Simulation summary

| Compound | Space group | System | Functional | E_vac − E_CBM [eV] |
|---|---|---|---|---|
| CsK2At3 | P-3m1 | (11-20) surface, 10.4 Å film | LDA | 2.60 |